| Crystal | Space group | Functional | Result | measured |
|---|---|---|---|---|
| β-V4As3 | - | r2SCAN meta-GGA | ρ_calc 6.54 g/cc; E_hull (compound itself excluded from the hull) -4 meV/atom; atomization energy per atom 4.53 eV atom⁻¹; density of states at the Fermi energy 0.42 per eV per atom | - |
| HP-Bi2O3 | - | r2SCAN meta-GGA | ρ_calc 9.64 g/cc; E_hull (compound itself excluded from the hull) 35 meV/atom; atomization energy per atom 3.87 eV atom⁻¹ | Bi2O3 (P21/c): cohesive energy 3.61 eV per atom (heats of formation); Bi2O3 (α, P21/c): density 9.2 g/cm³ (directly measured density) |
| scandium zirconium nitride (Sc2Zr3N4) | P-3m1 | revTPSS | ρ_calc 5.92 g/cc; density of states at the Fermi energy 0.35 per eV per atom | - |
| Cu2ZnSiTe2Se2 | C2 | r2SCAN meta-GGA | ρ_calc 5.54 g/cc; atomization energy per atom 3.28 eV atom⁻¹ | - |
| scandium niobium nitride (ScNbN2) | Pnma | r2SCAN meta-GGA | ρ_calc 6.07 g/cc; E_hull (compound itself excluded from the hull) 249 meV/atom; atomization energy per atom 6.62 eV atom⁻¹; density of states at the Fermi energy 0.11 per eV per atom | - |
| KLi2AsSe4 | I-42m | r²SCAN+rVV10 | ρ_calc 3.65 g/cc; E_hull (compound itself excluded from the hull) -10 meV/atom; atomization energy per atom 3.16 eV atom⁻¹ | - |
| calcium titanium oxide (Ca3Ti2O7) | I4/mmm | r²SCAN+rVV10 | ρ_calc 3.82 g/cc; E_hull (compound itself excluded from the hull) 48 meV/atom; atomization energy per atom 6.46 eV atom⁻¹ | Ca3Ti2O7 (Cmc21): density 3.75 g/cm³ (annealed at 1200 C) |
| intermetallic GaSn3Bi | P2_1/m | r²SCAN+rVV10 | ρ_calc 7.79 g/cc; E_hull (compound itself excluded from the hull) 148 meV/atom; atomization energy per atom 3.05 eV atom⁻¹; density of states at the Fermi energy 0.47 per eV per atom | - |
| CuTe2 | Pa-3 | r2SCAN meta-GGA | ρ_calc 7.24 g/cc; E_hull (compound itself excluded from the hull) 56 meV/atom; atomization energy per atom 2.82 eV atom⁻¹; density of states at the Fermi energy 0.60 per eV per atom | - |
| strontium lanthanum oxide (Sr2La2O5) | R-3m | r2SCAN meta-GGA | ρ_calc 5.77 g/cc; E_hull (compound itself excluded from the hull) 29 meV/atom; atomization energy per atom 6.19 eV atom⁻¹ | - |
| lutetium magnesium chromium sulfide (LuMgCrS4) | Imma | r²SCAN+rVV10 | ρ_calc 4.31 g/cc; E_hull (compound itself excluded from the hull) 50 meV/atom; atomization energy per atom 4.86 eV atom⁻¹ | - |
| lanthanum silicide (La5Si4) | P4_12_12 | r2SCAN meta-GGA | ρ_calc 5.25 g/cc; E_hull (compound itself excluded from the hull) 6 meV/atom; atomization energy per atom 5.03 eV atom⁻¹; density of states at the Fermi energy 0.71 per eV per atom | density 5.372 g/cm³ (X-ray) |
| Gd2CF2 | P-3m1 | r2SCAN meta-GGA | ρ_calc 7.84 g/cc; E_hull (compound itself excluded from the hull) -71 meV/atom; atomization energy per atom 6.07 eV atom⁻¹ | - |
| strontium magnesium silicide (Sr3Mg4Si4) | Immm | OFR2 | ρ_calc 3.06 g/cc; density of states at the Fermi energy 0.11 per eV per atom | - |
| Ge2Nb2O7 | P2_1 | r2SCAN meta-GGA | ρ_calc 4.88 g/cc; E_hull (compound itself excluded from the hull) 125 meV/atom; atomization energy per atom 5.89 eV atom⁻¹ | - |
| Cs3BP2 | C2/c | r2SCAN meta-GGA | ρ_calc 3.50 g/cc; E_hull (compound itself excluded from the hull) -146 meV/atom; atomization energy per atom 3.08 eV atom⁻¹ | Cs3BP2 (phase not stated): density 3.548 g/cm³ (single crystal, calculated from X-ray cell) |
| BiAlSe3 | Cmc21 | r²SCAN+rVV10 | ρ_calc 5.54 g/cc; E_hull (compound itself excluded from the hull) 23 meV/atom; atomization energy per atom 3.57 eV atom⁻¹ | - |
| ordered Ga0.2Al0.8Sb | Imm2 | r2SCAN meta-GGA | ρ_calc 4.45 g/cc; E_hull (compound itself excluded from the hull) 2 meV/atom; atomization energy per atom 3.25 eV atom⁻¹ | - |
| lithium barium telluride (Li2BaTe2) | Pnma | r2SCAN meta-GGA | ρ_calc 4.58 g/cc; E_hull (compound itself excluded from the hull) 25 meV/atom; atomization energy per atom 3.49 eV atom⁻¹ | - |
| Ba2Lu2O5 | Pbam | r2SCAN meta-GGA | ρ_calc 7.59 g/cc; E_hull (compound itself excluded from the hull) 30 meV/atom; atomization energy per atom 6.37 eV atom⁻¹ | - |
| Zn3TeS2 | Cmc2_1 | r²SCAN+rVV10 | ρ_calc 4.89 g/cc; E_hull (compound itself excluded from the hull) 35 meV/atom; atomization energy per atom 3.08 eV atom⁻¹ | - |
| In2GeTe | R-3m | r²SCAN+rVV10 | ρ_calc 6.88 g/cc; E_hull (compound itself excluded from the hull) 127 meV/atom; atomization energy per atom 3.04 eV atom⁻¹; density of states at the Fermi energy 0.53 per eV per atom | - |
| Rb2Pt(CN)4 | Imma | r²SCAN+rVV10 | ρ_calc 3.49 g/cc; E_hull (compound itself excluded from the hull) 26 meV/atom; atomization energy per atom 5.51 eV atom⁻¹ | - |
| spinel MgRh2O4 | - | r²SCAN+rVV10 | ρ_calc 6.31 g/cc; E_hull (compound itself excluded from the hull) 12 meV/atom; atomization energy per atom 5.08 eV atom⁻¹ | - |